crystal & symmetry & case & theory & remark & result \\
\hline
alpha-Al$_2$O$_3$ & - & substitutional hafnium on the aluminum site adjacent to substitutional silicon on the aluminum site (Hf$_{Al}$–Si$_{Al}$), charge -1, spin 1/2, about C3 symmetry, nucleus: Al with 6 O at 1.84 to 1.99 Å, 3.23 Å from the atom with the most spin, mean of 3 alike & r2SCAN on HSE06 geometries & this charge is never the stable one; the isotropic part lacks core polarization & isotropic ²⁷Al HFCC -3.80 MHz; axial part b of the aluminum-27 hyperfine interaction (A∥ = A$_{iso}$ + 2b) 0.53 MHz \\
surface reaction C5H5* → cyclo[CCHCHCHCH]* + H* on Mo$_5$Si$_3$(110) (Si termination) & - & - & RPBE//rev-vdW-DF2 & - & E$_a$ from the adsorbed reactant 0.96 eV \\
In-Ga-O in the amorphous phase (In:Ga at. ratio 1:5) & - & O atom (bonded to 1 In and 2 Ga at 1.83 to 2.16 Å), defect-free, quenched sample 8 & r2SCAN & such values missed their lab check; a learned potential made the glass & C_Q(¹⁷O) 5.84 MHz; EFG asymmetry parameter η 0.13 \\
MgCp2 adsorbed on bare monoclinic ZrO2(-111) & - & coverage 0.75 per nm², intact & ωB97M-V//r2SCAN+rVV10 & not checked against measurements; partly dissociated, with a bond stretched by over 18% & energy of adsorption, negative when adsorption is favorable -2.62 eV \\
C & Fd-3m, #227 & cleavage through a sheet of interstitial Li in the (111) plane, 4.56 Li per nm² or 1 per 4 primitive cells of the plane, neutral cell, cut between atomic planes 1.54 Å apart & r2SCAN & not checked against measurements; may depend on the slab's thickness; less certain, as the guest may lift the face's reconstruction & change in relaxed work of separation per Li atom (bulk-to-surface segregation energy, negative if embrittling) -8.16 eV; change in relaxed work of separation ΔW$_{sep}$/W$_{sep}$,0 relative to the pure crystal -77.2 %; relaxed cleavage energy (sum over both faces) 1.757 J/m2 \\
C_Si defect near the SiO$_2$/4H-SiC interface, polar-face model 3 & - & 5.1 Å into the amorphous SiO2 from interface 1, the Si face, (0001), of 4H-SiC against SiO2, at a site bonded to 4 O & TASK & one site in one model; shallow levels aren't counted & charge state stable throughout the bandgap of 4H-SiC 0.00 e \\
a-In–Ga–Zn–O with cation ratio In:Ga:Zn = 1:3:6 & - & Zn atom (bonded to 4 O; 3.79 Å from the defect) at interstitial H (charge -1; as a hydroxyl; nearest metals Zn at 2.6 Å, Zn at 2.7 Å, Zn at 2.9 Å, Ga at 3.0 Å and In at 3.2 Å) & LAK on r2SCAN geometries & such values missed their lab check; a learned potential made the glass; it may ionize in a larger cell; metals trap two of the electrons, and in HSE06 such forms are almost never as stable as charge +1; the sign means little, as η is near 1 & electric quadrupole interaction constant C_Q(⁶⁷Zn) -11.8 MHz \\
Ga-Zn-O in the amorphous phase (Ga:Zn at. ratio 2:1) & - & O atom (bonded to 2 Ga and 2 Zn; to 2 Ga and 1 Zn without the defect; 2.92 Å from the defect) at interstitial H (charge +1; as a hydroxyl; nearest metals Ga at 2.3 Å, Zn at 2.6 Å, Zn at 2.6 Å, Ga at 3.0 Å and Zn at 3.3 Å) & r2SCAN & not checked against measurements; a learned potential made the glass; without the cell's charged background, about 0.2 eV higher per unit of positive charge; with the core hole its sign may differ & ΔE$_B$(O 1s, initial state) with respect to the pristine-film O average 0.32 eV; defect-induced initial-state shift in the O 1s binding energy of the same atom 0.09 eV \\
ordered In$_{0.25}$Al$_{0.75}$P & P-43m, #215 & substitutional zirconium on the aluminum site (Zr$_{Al}$), an ordered alloy & DD-RSH-CAM & this method missed its lab check on levels & zero-phonon transition energy for hole capture by the q = 0 defect 1.71 eV; d$_{FC}$ (hole capture, initial charge state 0) 0.14 eV; average phonon energy for hole capture in charge state 0 43 meV; lower bound on the HR factor for hole capture at charge 0 3.4; classical barrier for nonradiative hole capture in charge state 0 4.26 eV; vertical emission energy for radiative hole capture by the 0 state 1.57 eV \\
GaF$_3$ bulk phase & R-3c & etch reaction GaF3(s) + H2(g) → GaHF2(g) + HF(g) & r2SCAN+rVV10 & - & overall ΔE per removed atom 3.24 eV \\
layered hexagonal (held flat) BeO & - & stress-free & r2SCAN & - & a lattice parameter 2.680 Å; lattice constant c 5.431 Å \\
cubic Sc$_2$O$_3$ & Ia-3, #206 & substitutional aluminum on the scandium site adjacent to substitutional nitrogen on the oxygen site (Al$_{Sc}$–N$_{O}$), charge +4, C1 symmetry, local vibrational mode: the 2nd highest of 6 found about its light atoms, an asymmetric O-N-O stretch & r2SCAN & - & proportion of the vibrational mode's kinetic energy localised on the nitrogen of the defect 0.59; mode kinetic energy fraction on O at 1.33 Å from the defect N atom (higher value of 2 such neighbors) 0.20; proportion of the vibrational mode's kinetic energy carried by an O neighbour 1.33 Å away from the N of the defect (lesser share of 2 such neighbours) 0.17; vibration angle of the defect's N atom from a ⟨110⟩ direction 5 deg \\
gaseous YCl3(PMe3)⁺ & - & doublet, cation of: trichloro(trimethylphosphine)yttrium & ωB97X-D3(BJ) & - & Hirshfeld partial charge on yttrium 0.86 e; Hirshfeld charge per Cl atom -0.22 e; sum of Hirshfeld atomic charges over the trimethylphosphine ligand 0.82 e; Hirshfeld atomic spin population of yttrium 0.05; Hirshfeld spin population on each Cl atom 0.06; PMe3 Hirshfeld spin population 0.78 \\
MgO & Fm-3m, #225 & substitutional chromium on the magnesium site (Cr$_{Mg}$), neutral, 4 unpaired electrons, 1e20 defects/cm³, 300 K, relaxation-time approximation & PBEsol (partly with r2SCAN force constants) + T-matrix and Boltzmann transport & the same calculation in r2SCAN missed its lab check; leaves out scattering by the defect's spin or reorientation; may not be converged in the phonon mesh; sensitive to a small gap between the defect's levels & frequency up to which the spectral thermal conductivity integrates to 50% of κ$_{lat}$ 6.2 THz; phonon mean free path (MFP) at which cumulative κ reaches 50% of the total 26 nm \\
gas-phase ion-pair formation e⁻ + Hf(NMe2)3(O2CH) → Hf(NMe2)2(O2CH)⁺ + NMe2⁻ + e⁻ & - & - & B2GP-PLYP-D3(BJ)//ωB97X-D3(BJ) & not checked against measurements & 0 K thermochemical threshold energy 8.85 eV \\
a single Nb adatom on Mo(100) & - & - & transition-state theory on r2SCAN+rVV10 with PBEsol's prefactor & this method missed its lab check on barriers; the slab's magnetism may be an artefact; the prefactor is assumed, and may be tenfold off & rate per path of the adatom exchange mechanism with a surface-layer atom at 25 °C 1.5e-14 s⁻¹; rate per path of the adatom exchange mechanism with a surface-layer atom at 100 °C 3e-09 s⁻¹; rate per path of the adatom exchange mechanism with a surface-layer atom at 250 °C 0.0033 s⁻¹; rate per path of the adatom exchange mechanism with a surface-layer atom at 400 °C 7.2 s⁻¹ \\
interstitial H defect in the near-interface region of an amorphous Al$_2$O$_3$/monolayer WSe$_2$ stack & - & 4.8 Å into the amorphous Al2O3 from interface 1, bonded to 1 O at charge +1, bonded to 2 Al at charge -1 & r2SCAN+rVV10 & one site in one model; shallow levels aren't counted; includes a wider rearrangement of the stack; its depth differs with its charge & stable defect charge at E$_F$ = E$_V$ of 1L-WSe$_2$ 1 e; thermodynamically stable charge state q at E$_F$ = E$_c$ of monolayer WSe$_2$ -1 e \\
Al(CH$_3$)$_2$Cl adsorbed on Al-terminated Al$_3$Ti(110) precovered with 8.6 Br per nm² & - & 1.4 nm² cell & r2SCAN+rVV10//rev-vdW-DF2 & the same calculation in rev-vdW-DF2 missed its lab check on clean surfaces; the surface itself rearranges; the layer rearranges into a lower form than its reference; an adsorbate has partly split; an adsorbed state may be short-lived; may include a further rebuilding of the surface; it binds differently on the clean surface & ΔE$_{ads}$ relative to the clean surface (positive = weaker adsorption) 0.80 eV \\
TaAl3 & I4/mmm & D022 structure, in compression along [110], other stresses relaxed & r2SCAN & - & min. phonon freq. (12% compressive strain, small-supercell q-points, excl. Γ acoustic modes, imaginary if < 0) 2.04 THz \\
isolated Cs atom on defective free-standing ML 1T-HfS$_2$ (one V_S, upper S sublayer) & - & - & rev-vdW-DF2 on r2SCAN+rVV10 geometries & the same calculation in r2SCAN+rVV10 missed its lab check & E$_{sheet}$ + E$_{free}$ atom − E$_{sheet}$+atom at the most stable site 2.63 eV; energy of the most strongly bound site measured from the adatom state on the pristine sheet 0.22 eV \\
a-In–Ga–Zn–O with cation ratio In:Ga:Zn = 1:2:1 & - & O atom (bonded to 1 In, 1 Ga and 1 Zn at 1.83 to 2.08 Å), defect-free, quenched sample 6 & HSE06 on r2SCAN geometries & such values missed their lab check; a learned potential made the glass & C_Q(¹⁷O) 6.41 MHz \\
Zn-doped 4H-SiC (P6₃mc, 3.0×10²¹ cm⁻³, 6.25% of Si sites substituted) & - & periodic array of neutral dopants, site beside 4 C (hexagonal), at the undoped r2SCAN lattice, site symmetry 3m, no spin-orbit coupling & r2SCAN & not checked against measurements; another form is close in energy, and other methods may prefer it; its carriers are neither clearly free nor bound; the valence band edge is ill-defined & theoretical average energy above E$_V$ of the second-lowest minority-spin defect band in the gap 0.49 eV; theoretical lower edge of the second-lowest minority-spin impurity band in the band gap relative to the VBM -0.05 eV; theoretical E$_{max}$ of the second-lowest minority-spin gap-state band above the VB edge 0.87 eV; fractional occupancy of the second-lowest impurity band in the band gap, minority spin 6 %; on-site Zn weight of the second-lowest spin-minority impurity band within the band gap 19 %; fraction of the second-lowest minority-spin in-gap impurity band localized on the neighbors of Zn 57 % \\
perovskite SrHfO3 with 1 Cd for Sr in 8 formula units & - & stress-free, space group P-4m2, pseudocubic axes a ≤ b ≤ c, single domain at 0 K and fixed strain & LDA & the same calculation in r2SCAN+rVV10 missed its lab check & average static dielectric constant 50.3; static dielectric constant along a 48.1; static ε$_r$ along b 48.1; ε$_c$(0) 54.6 \\
O in-diffusion at the Ni-terminated δ-Ni$_2$Si(100) surface & - & axes b < a < c, the most weakly bound atom of an adsorbed layer of 9.6 O atoms/nm² (5 per cell), with the others left on the surface, from its most stable site on the surface to that up to 2.15 Å deep & RPBE on rescaled rev-vdW-DF2 geometries & not checked against measurements; metastable, as a structure with another adatom moved lies lower; magnetic, but relaxed without spin; the highest saddle may be that of a move along the surface; the saddle leads to a state with another adatom moved & ZPE-uncorrected overall barrier 0.84 eV \\
orthorhombic MgZnO$_2$ (Pmc2₁) doped with F at 1.56% of the O sites, i.e. 6.6×10²⁰ F per cm³ & - & ordered alloy, periodic array of neutral dopants, site beside 2 Mg and 2 Zn, at the undoped r2SCAN lattice, site symmetry m, no spin-orbit coupling & LAK on r2SCAN geometries & the same calculation in HSE06 missed its lab check; another form is close in energy, and other methods may prefer it & theoretical E$_g$(charged) − E$_g$(neutral) for the undoped host with as many extra electrons in jellium -0.004 eV; shift of the absorption edge to higher energy in the dopant-free host with the same number of extra electrons in jellium 0.742 eV; m*$_{opt}$ (undoped host + jellium, same electron concentration) 0.440 mₑ; unscreened Drude plasma energy with the dopants replaced by jellium at the same free-electron density 1.44 eV \\
wurtzite GaN & - & substitutional lithium on the gallium site adjacent to substitutional zinc on the gallium site (Li$_{Ga}$–Zn$_{Ga}$), net spin 2 μB at charge +1 and 1 μB at charge 0 & DD-r2SCAN & such values missed their lab check & reorganization energy in charge state +1, from the optimized geometry of charge state 0 0.88 eV; Huang–Rhys factor for lattice relaxation after the charge-state change 0 → +1, evaluated in charge state +1 21; effective phonon energy ħΩ in charge state +1, along the +1/0 configuration coordinate 39 meV; reorganization energy in charge state 0, from the optimized geometry of charge state +1 1.04 eV; Huang–Rhys factor for lattice relaxation after the charge-state change +1 → 0, evaluated in charge state 0 22; effective phonon energy ħΩ in charge state 0, along the +1/0 configuration coordinate 43 meV \\
pristine InP(110) & - & N atom (in C2H6N; bonded to 2 C, and to In of the surface) of the adsorbed product of the step Ti(NMe2)4 → Ti(NMe2)3* + NMe2*, coverage 0.68 per nm² & HSE06 ΔSCF on r2SCAN+rVV10 geometries & its lab check passed, but had no case like this; the product may have lower forms & N 1s core ionization energy (relative to the vacuum level of the surface with no adsorbate, calibrated using one experimental peak) 401.77 eV \\
amorphous In-Ga-Zn oxide (In:Ga:Zn = 3:1:2) & - & Ga atom (bonded to 4 O; 3.47 Å from the defect) at an O vacancy (charge 0; the missing O was bonded to 4 In; nearest metals In at 2.0 Å, In at 2.1 Å, In at 2.2 Å, In at 2.6 Å and Ga at 3.5 Å) & HSE06 on r2SCAN geometries & such values missed their lab check; a learned potential made the glass; includes a lasting rearrangement of the glass & ⁷¹Ga quadrupole coupling constant (C_Q) 16.7 MHz \\
Ga-Zn-O in the amorphous phase (Ga:Zn at. ratio 1:1) & - & Zn atom (bonded to 4 O; 3.19 Å from the defect) at an O vacancy (charge +2; the missing O was bonded to 1 Ga and 2 Zn; nearest metals Ga at 2.3 Å, Zn at 2.4 Å, Zn at 2.9 Å, Ga at 2.9 Å and Ga at 3.1 Å) & r2SCAN & such values missed their lab check; a learned potential made the glass & electric quadrupole interaction constant C_Q(⁶⁷Zn) 10.6 MHz; EFG asymmetry parameter η 0.65 \\
W(110)-(2×1)-O (θ = 1/2, 3-fold hollow sites) & - & Si atom (in C3H9Si; bonded to 3 C, and to O of the surface) of reacted SiMe3Cl (split into C3H9Si (on O) and Cl (on W)), coverage 0.88 per nm² & r2SCAN ΔSCF on r2SCAN+rVV10 geometries & not checked against measurements; other products may be lower & Si 2p3/2 core-level shift relative to Si bonded to 3 C and Cl in gas-phase SiMe3Cl (adsorbate-free surface's work function added) -0.82 eV; initial-state part of the Si 2p3/2 shift (relative to Si bonded to 3 C and Cl in gaseous SiMe3Cl, after adding the adsorbate-free surface's work function) 0.85 eV; final-state (screening) part of the Si 2p3/2 shift (relative to Si bonded to 3 C and Cl in gaseous SiMe3Cl, after adding the adsorbate-free surface's work function) -1.67 eV \\
first intermediate in the aqueous cleavage of the Si-Si bond of Si(OH)3-Si(GeH3)3 (a cluster model of SiGe) by HF2⁻ & - & 3 further explicit waters, etchant at 1 mol/L, associative path; at this point: adduct & ωB97M-V/SMD//B3LYP-D4 & - & Wiberg bond order (WBO) of the silicon–silicon bond to the leaving group 0.82; IAO partial charge of the central Si 1.61 e; partial charge on the leaving silicon from intrinsic atomic orbital analysis -0.15 e; Si-F WBO (newly formed bond) 0.45 \\
Pd$_2$Si & P-62m, #189 & substitutional bismuth on the palladium site (Bi$_{Pd}$), the lowest of the inequivalent sites & RPBE on r2SCAN geometries & not checked against measurements & solution energy of Bi relative to bulk Bi and bulk Pd 2.14 eV \\